Calculated properties

Compound	Symmetry	Case	Theory	Result
Zr6IrSb2	P-62m	-	GGA-PBEsol	electronic DOS in a window of about ±0.4 eV centered on the Fermi energy 0.806 states/eV per atom; polycrystalline shear modulus in the Voigt-Reuss-Hill approximation 66.31 GPa; modulus of elasticity (Hill average) 170.1 GPa; second-order elastic constant C11 216.1 GPa; second-order elastic constant C12 98.14 GPa; second-order elastic constant C13 89.08 GPa
monoclinic Zn2Cu9Zr	C2/m, no. 12	-	GGA-PBEsol	electronic DOS in a window of about ±0.4 eV centered on the Fermi energy 0.483 states/eV per atom
cubic AlHfSr2O6	Fm-3m, no. 225	-	MS-B86bl	electronic DOS in a window of about ±0.4 eV centered on the Fermi energy 0.471 states/eV per atom
tetragonal Al4Ni3Pt	I4/mmm, no. 139	tin substitutional on aluminum (Sn_Al), site fraction 1/16	rev-vdW-DF2	electronic DOS in a window of about ±0.4 eV centered on the Fermi energy 0.423 states/eV per atom
trigonal Zr2YN3	P-3m1, no. 164	-	GGA-PBEsol	electronic DOS in a window of about ±0.4 eV centered on the Fermi energy 0.283 states/eV per atom
cubic Ir7Mo	Fm-3m, no. 225	cobalt substitutional on iridium (Co_Ir) (next to 12 Ir), site fraction 1/28	GGA-PBEsol	electronic DOS in a window of about ±0.4 eV centered on the Fermi energy 0.809 states/eV per atom; near-E_F spin polarization -1.12 %
Hf3Pt2PdZnIn2	Cm	neutral Zn interstitial, 27-atom cell	rev-vdW-DF2	electronic DOS in a window of about ±0.4 eV centered on the Fermi energy 0.390 states/eV per atom
Ca8Sb5P	I-4	neutral Sb interstitial, 28-atom cell	r2SCAN+rVV10	electronic DOS in a window of about ±0.4 eV centered on the Fermi energy 0.391 states/eV per atom
tetragonal ytterbium nickel borocarbide	I4/mmm, no. 139	iron substitutional on nickel (Fe_Ni), doped with 25% iron	HLE17	electronic DOS in a window of about ±0.4 eV centered on the Fermi energy 0.465 states/eV per atom
hexagonal ordered Hf2Se0.5S0.5	P-6m2, no. 187	chlorine substitutional on sulfur (Cl_S), site fraction 1/4	r2SCAN+SOC	electronic DOS in a window of about ±0.4 eV centered on the Fermi energy 0.520 states/eV per atom
orthorhombic AlWO4	Cmmm, no. 65	-	GGA-PBEsol	electronic DOS in a window of about ±0.4 eV centered on the Fermi energy 0.196 states/eV per atom
triclinic Ga2La8Si	P-1, no. 2	-	LDA	electronic DOS in a window of about ±0.4 eV centered on the Fermi energy 1.059 states/eV per atom
Mg2PdNi	P4/mmm	Al substituting for Mg, 1 in 16	MVS	electronic DOS in a window of about ±0.4 eV centered on the Fermi energy 0.393 states/eV per atom
trigonal Rh2LaP2	P3_221, no. 154	neutral lanthanum vacancy defect (Vac_La), supercell size: 30 atoms	BEEF-vdW	electronic DOS in a window of about ±0.4 eV centered on the Fermi energy 0.514 states/eV per atom
Ta2Se	P4/nmm	Ge substituting for Ta (13-fold site), 25% Ge	r²SCAN	electronic DOS in a window of about ±0.4 eV centered on the Fermi energy 0.476 states/eV per atom
monoclinic Nb8Ta3	C2/m, no. 12	-	HSE	electronic DOS in a window of about ±0.4 eV centered on the Fermi energy 1.175 states/eV per atom
tetragonal PbZr2O2	I4/mmm, no. 139	hafnium substitutional on zirconium (Hf_Zr), doped with 10% hafnium	MS0	electronic DOS in a window of about ±0.4 eV centered on the Fermi energy 0.419 states/eV per atom
triclinic ordered Cs0.75Rb0.25Hg	P1, no. 1	-	GGA-PBEsol	electronic DOS in a window of about ±0.4 eV centered on the Fermi energy 0.666 states/eV per atom; E_mix (ref. CsHg and RbHg, both P-1) 1.331 meV/atom
orthorhombic Al4AgAu3La2	C222, no. 21	lead substitutional on aluminum (Pb_Al) (site 2 of 3), site fraction 1/12	BEEF-vdW	electronic DOS in a window of about ±0.4 eV centered on the Fermi energy 0.548 states/eV per atom
trigonal Hf3S3Se2Te	P3m1, no. 156	phosphorus substitutional on tellurium (P_Te), site fraction 1/4	TM	electronic DOS in a window of about ±0.4 eV centered on the Fermi energy 0.128 states/eV per atom
tetragonal Pd7MgAs2Te2	I4/mmm, no. 139	silicon substitutional on arsenic (Si_As), site fraction 1/4	optB88-vdW	electronic DOS in a window of about ±0.4 eV centered on the Fermi energy 0.417 states/eV per atom
tetragonal Nb4TiTaGe4	P4/m, no. 83	-	GGA-PBEsol	electronic DOS in a window of about ±0.4 eV centered on the Fermi energy 0.519 states/eV per atom; E_mix (ref. TiNb2Ge2 and TaNb2Ge2, both P4/mbm) -3.045 meV/atom
MgHfZnCd	Pmmm	-	BLYP	electronic DOS in a window of about ±0.4 eV centered on the Fermi energy 0.440 states/eV per atom
Sc3AsS2	Immm	-	r²SCAN	electronic DOS in a window of about ±0.4 eV centered on the Fermi energy 0.448 states/eV per atom